Formula  Symmetry  Functional  d ln M/d ln V  Bulk modulus −V(∂P/∂V) [GPa]
L11 NiCu  -  DFT-r2SCAN  2.57  193
tetragonal Sc2CoPdC  P4/mmm  DFT-r2SCAN  2.72  135
tetragonal MnCo2  I4/mmm  DFT-r2SCAN  0.38  177
cubic Cu3CrS4  P-43m  DFT-r2SCAN  0.47  45.3
Pd2IrO6  Pnnm  DFT-r2SCAN  1.82  205
cubic Ti3Sn  Pm-3m  DFT-r2SCAN  0.82  109
LaScGe  P4/nmm  DFT-r2SCAN  0.65  63.3
rhombohedral Ca4La  R-3m  DFT-r2SCAN  0.55  19.2
BiCoRuO6  P312  r2SCAN+U  -0.94  123
tetragonal ZrV2Ga4  I4/mmm  DFT-r2SCAN  2.75  124
Hf2CuAg3  P4mm  DFT-r2SCAN  0.79  133
orthorhombic CrBAsO  Pmc2_1  DFT-r2SCAN  0.60  119
pyrochlore iridate Y2Ir2O7  -  DFT-r2SCAN  0.04  217
monoclinic Ca3CoC4  C2/m  DFT-r2SCAN  1.28  70.9
tetragonal MnAu  P4/mmm  DFT-r2SCAN  0.34  121
orthorhombic LaMgTe2  Amm2  r2SCAN+rVV10  1.37  43.0
orthorhombic CuNiMnS4  Imma  DFT-r2SCAN  1.33  95.7
tetragonal YMnCoC2  I-4m2  DFT-r2SCAN  4.39  160
Pd2InF8  C2/m  r2SCAN+rVV10  0.24  49.0
tetragonal Ti6Ga2N  I4/mmm  DFT-r2SCAN  3.72  144
monoclinic Mn4Pd5Pt  C2/m  DFT-r2SCAN  0.37  154
monoclinic Ca2NiVO6  P2_1/m  r2SCAN+U  1.80  168
EuCo2Ga3  Cmcm  DFT-r2SCAN  0.43  92.4
orthorhombic GdGa  Cmcm  DFT-r2SCAN  -0.08  66.1